We ran ωB97M-V//ωB97X-D3(BJ) on the gas-phase dissociative ionization e⁻ + InS → In + S⁺ + 2 e⁻ (remark: not checked against measurements) and found that its 0 K thermochemical threshold energy is 13.39 eV.
When dissociative electron attachment to gas-phase PO(OH) yielding O⁻ and P(OH) is calculated with PBE0-D3(BJ)//ωB97X-D3(BJ) (remark: not checked against measurements), the 0 K thermochemical threshold energy is 5.47 eV.
When the gas-phase ion-pair formation e⁻ + SiF3(NHtBu) → SiF3⁻ + NHtBu⁺ (rearranged) + e⁻ is calculated with r²SCAN-D4//ωB97X-D3(BJ) (remark: not checked against measurements), the 0 K thermochemical threshold energy is 7.43 eV.
When the gas-phase dissociative electron attachment e⁻ + Mo(CO)4(PMe3) → Mo(CO)3(PMe3)⁻ + CO is calculated with B2GP-PLYP-D3(BJ)//ωB97X-D3(BJ) (remark: not checked against measurements), the 0 K thermochemical threshold energy is 0.66 eV.
When the gas-phase dissociative electron attachment e⁻ + Ti(vinyl)Cl3 → Ti(vinyl)Cl2⁻ (rearranged) + Cl is calculated with r²SCAN-D4//ωB97X-D3(BJ) (remark: not checked against measurements), the 0 K thermochemical threshold energy is 2.87 eV.
We ran PBE0-D3(BJ)//ωB97X-D3(BJ) on the gas-phase ion-pair formation e⁻ + Sn(SMe)4 → Sn(SMe)3⁺ + SMe⁻ + e⁻ (remark: not checked against measurements) and found that its 0 K thermochemical threshold energy is 7.57 eV.
When the gas-phase dissociative ionization e⁻ + GaCpMe2 → GaMe2 + Cp⁺ + 2 e⁻ is calculated with PBE0-D3(BJ)//ωB97X-D3(BJ) (remark: not checked against measurements), the 0 K thermochemical threshold energy is 11.14 eV.
When the gas-phase dissociative ionization e⁻ + GaH(NMe2) → GaH⁺ + NMe2 + 2 e⁻ is calculated with CCSD(T)//ωB97X-D3(BJ) (remark: not checked against measurements), the 0 K thermochemical threshold energy is 10.18 eV.
We ran PBE0-D3(BJ)//ωB97X-D3(BJ) on the gas-phase dissociative ionization e⁻ + YCl2(NHMe) → YCl(NHMe)⁺ + Cl + 2 e⁻ (remark: not checked against measurements) and found that its 0 K thermochemical threshold energy is 11.20 eV.
We ran ωB97M-V//ωB97X-D3(BJ) on the gas-phase dissociative ionization e⁻ + Rh(MeCp)(cod) → Rh(cod)⁺ + MeCp + 2 e⁻ (cod: 1,5-cyclooctadiene) (remark: not checked against measurements) and found that its 0 K thermochemical threshold energy is 9.86 eV.
When the formation of the Hf(OH)$_{3}$⁺/F⁻ ion pair in electron collisions with free HfF(OH)$_{3}$ molecules is calculated with ωB97M-V//ωB97X-D3(BJ) (remark: not checked against measurements), the 0 K thermochemical threshold energy is 9.99 eV.
We ran r²SCAN-D4//ωB97X-D3(BJ) on the gas-phase dissociative electron attachment e⁻ + Ru(CO)2(PMe3) → Ru(CO)2⁻ + PMe3 (remark: not checked against measurements) and found that its 0 K thermochemical threshold energy is 0.48 eV.
We ran ωB97M-V//ωB97X-D3(BJ) on the gas-phase dissociative electron attachment e⁻ + Se(SiMe3)Cl → SeCl⁻ + SiMe3 (remark: not checked against measurements) and found that its 0 K thermochemical threshold energy is 1.02 eV.
We ran ωB97M-V//ωB97X-D3(BJ) on dissociative electron attachment to gas-phase CoHF$_{2}$ yielding F⁻ and CoHF (remark: not checked against measurements) and found that its 0 K thermochemical threshold energy is 0.23 eV.
We ran ωB97M-V//ωB97X-D3(BJ) on the gas-phase DEA channel Ti(NH$_{2}$)$_{4}$ + e⁻ → Ti(NH$_{2}$)$_{3}$ + NH$_{2}$⁻ (remark: not checked against measurements) and found that its 0 K thermochemical threshold energy is 2.85 eV.
We ran PBE0-D3(BJ)//ωB97X-D3(BJ) on the appearance of Mg⁺ from gas-phase MgS under electron impact (co-products: S + 2 e⁻) (remark: not checked against measurements) and found that its 0 K thermochemical threshold energy is 9.66 eV.
When the gas-phase dissociative ionization e⁻ + SnH2(PMe3) → SnH2⁺ (as loosely held pieces) + PMe3 + 2 e⁻ is calculated with B2GP-PLYP-D3(BJ)//ωB97X-D3(BJ) (remark: not checked against measurements), the 0 K thermochemical threshold energy is 8.89 eV.
When the gas-phase ion-pair formation e⁻ + ZrEtCl → ZrCl⁺ + C2H5⁻ + e⁻ is calculated with B2GP-PLYP-D3(BJ)//ωB97X-D3(BJ) (remark: not checked against measurements; a ground state's spin is unsure), the 0 K thermochemical threshold energy is 9.81 eV.
We ran B2GP-PLYP-D3(BJ)//ωB97X-D3(BJ) on the gas-phase ion-pair formation e⁻ + Ni(allyl) → Ni⁻ + allyl⁺ + e⁻ (remark: not checked against measurements) and found that its 0 K thermochemical threshold energy is 8.89 eV.
We ran B2GP-PLYP-D3(BJ)//ωB97X-D3(BJ) on the gas-phase ion-pair formation e⁻ + RhCp(C2Me2) → Rh(C2Me2)⁺ + Cp⁻ + e⁻ (C2Me2: 2-butyne) (remark: not checked against measurements; a ground state's spin is unsure) and found that its 0 K thermochemical threshold energy is 9.46 eV.
We ran B2GP-PLYP-D3(BJ)//ωB97X-D3(BJ) on the gas-phase dissociative electron attachment e⁻ + Me-amd → CH3NC(CH3)NCH2 + H⁻ (parent molecule: the neutral radical of the N,N'-dimethylacetamidinato ligand) (remark: not checked against measurements) and found that its 0 K thermochemical threshold energy is 1.08 eV.
When the gas-phase dissociative ionization e⁻ + MeSH → SMe + H⁺ + 2 e⁻ (parent molecule: methanethiol) is calculated with r²SCAN-D4//ωB97X-D3(BJ) (remark: not checked against measurements), the 0 K thermochemical threshold energy is 17.15 eV.
We ran ωB97M-V//ωB97X-D3(BJ) on the Cl-loss channel forming PCl$_{2}$⁻ in DEA to gaseous PCl$_{3}$ (remark: not checked against measurements) and found that its 0 K thermochemical threshold energy is 1.70 eV.
When the gas-phase dissociative electron attachment e⁻ + TMCTS → C4H15O4Si4⁻ (SMILES C[Si]1O[SiH](C)O[SiH](C)O[SiH](C)O1) + H (parent molecule: 2,4,6,8-tetramethylcyclotetrasiloxane) is calculated with B2GP-PLYP-D3(BJ)//ωB97X-D3(BJ) (remark: not checked against measurements), the 0 K thermochemical threshold energy is 2.55 eV.
When the gas-phase dissociative electron attachment e⁻ + SiBrI2 → SiI2⁻ + Br is calculated with CCSD(T)//ωB97X-D3(BJ) (remark: not checked against measurements), the 0 K thermochemical threshold energy is 0.41 eV.
We ran PBE0-D3(BJ)//ωB97X-D3(BJ) on the gas-phase dissociative ionization e⁻ + SnH3Ph → SnH2Ph + H⁺ + 2 e⁻ (remark: not checked against measurements) and found that its 0 K thermochemical threshold energy is 16.69 eV.
We ran CCSD(T)//ωB97X-D3(BJ) on the gas-phase dissociative electron attachment e⁻ + WOF2 → WF2 + O⁻ (remark: not checked against measurements; a ground state's spin is unsure) and found that its 0 K thermochemical threshold energy is 6.13 eV.
We ran CCSD(T)//ωB97X-D3(BJ) on the gas-phase ion-pair formation e⁻ + AlH2(NHMe) → AlH2⁻ + NHMe⁺ (rearranged) + e⁻ (remark: not checked against measurements) and found that its 0 K thermochemical threshold energy is 9.22 eV.
When the gas-phase dissociative ionization e⁻ + MoCp2Br → MoCpBr + Cp⁺ + 2 e⁻ is calculated with B2GP-PLYP-D3(BJ)//ωB97X-D3(BJ) (remark: not checked against measurements), the 0 K thermochemical threshold energy is 12.12 eV.
When the gas-phase dissociative ionization e⁻ + Se(SiMe3)F → SeF + SiMe3⁺ + 2 e⁻ is calculated with CCSD(T)//ωB97X-D3(BJ) (remark: not checked against measurements), the 0 K thermochemical threshold energy is 9.61 eV.
When the gas-phase dissociative ionization e⁻ + CuCp(PH3) → Cu(PH3)⁺ + Cp + 2 e⁻ is calculated with B2GP-PLYP-D3(BJ)//ωB97X-D3(BJ) (remark: not checked against measurements), the 0 K thermochemical threshold energy is 9.61 eV.
We ran CCSD(T)//ωB97X-D3(BJ) on the F-loss channel forming SiH$_{2}$F⁻ in DEA to gaseous SiH$_{2}$F$_{2}$ (remark: not checked against measurements) and found that its 0 K thermochemical threshold energy is 5.40 eV.